Computed values

TlOCl (Pmmn) by r2SCAN+D3(BJ) → lowest q = 0 optical phonon frequency ν_opt (minus sign if imaginary) 56.70 cm-1, directionally averaged lattice thermal conductivity κL at 300 K 3.578 W m⁻¹ K⁻¹, orientation-averaged phonon thermal conductivity at 300 K for isotopically pure material 3.593 W m⁻¹ K⁻¹
Ba4N2HBr (R-3m), +1.5% biaxial strain in the (0001) plane by GGA-PBEsol → lowest q = 0 optical phonon frequency ν_opt (minus sign if imaginary) 21.35 cm-1
In5GaAs3PSb2 (P1) by GGA-PBEsol → lowest q = 0 optical phonon frequency ν_opt (minus sign if imaginary) 39.90 cm-1
AlPd2Y (P63/mmc, no. 194), at 12 GPa by r²SCAN → lowest q = 0 optical phonon frequency ν_opt (minus sign if imaginary) 86.53 cm-1
double perovskite La2LiNbO6, -1% biaxial strain in the (001) plane by GGA-PBEsol → lowest q = 0 optical phonon frequency ν_opt (minus sign if imaginary) 73.00 cm-1, mean electronic dielectric constant ε∞ 5.055, static refractive index n(0) averaged over directions 2.248
Zr2AgAl (P4/mmm), +1.5% uniaxial strain along [110] by EAM (force field) → lowest q = 0 optical phonon frequency ν_opt (minus sign if imaginary) 77.28 cm-1
ZrSeTe (C2/m), +0.8% uniaxial strain along [100] by rVV10 → lowest q = 0 optical phonon frequency ν_opt (minus sign if imaginary) 62.03 cm-1
Fe3W (Pm-3m, no. 221) by GGA-PBEsol → lowest q = 0 optical phonon frequency ν_opt (minus sign if imaginary) 170.3 cm-1
MgHg3Te4 (Amm2) by GGA-PBEsol → lowest q = 0 optical phonon frequency ν_opt (minus sign if imaginary) 16.97 cm-1
AuAl2S3I (Cm) by r²SCAN → lowest q = 0 optical phonon frequency ν_opt (minus sign if imaginary) -54.01 cm-1, mean electronic dielectric constant ε∞ 5.503, static refractive index n(0) averaged over directions 2.346
Cu2MgS2Se2Sn (C2, no. 5) by SevenNet-l3i5 (machine-learned potential) → lowest q = 0 optical phonon frequency ν_opt (minus sign if imaginary) 50.16 cm-1
AgAlSe2 (P3m1, no. 156) by HSE06 → lowest q = 0 optical phonon frequency ν_opt (minus sign if imaginary) 39.57 cm-1
Hg3Zn2Te5 (I-4m2), -2.4% uniaxial strain along [001] by BEEF-vdW (remark: doubtful: the result may have an error that comes from the set-up or the analysis) → lowest q = 0 optical phonon frequency ν_opt (minus sign if imaginary) -54.24 cm-1
Ba2CN2BrI (Cm), at 1.5 GPa by r²SCAN → lowest q = 0 optical phonon frequency ν_opt (minus sign if imaginary) 58.72 cm-1, mean electronic dielectric constant ε∞ 3.439, static refractive index n(0) averaged over directions 1.854
Li3Tl (Fm-3m, no. 225), at 3 GPa by GGA-PBEsol → lowest q = 0 optical phonon frequency ν_opt (minus sign if imaginary) 216.5 cm-1
ZrIn3 (I4/mmm), +1.2% biaxial strain in the (001) plane by HSE06 → lowest q = 0 optical phonon frequency ν_opt (minus sign if imaginary) 76.23 cm-1